[HSE06 on r²SCAN geometries] amorphous InGaZnO4, O atom (bonded to 2 Ga and 1 Zn at 1.83 to 1.94 Å), defect-free, quenched sample 5 (remark: such values missed their lab check; a learned potential made the glass): ¹⁷O quadrupole coupling constant (C_Q) = 5.31 MHz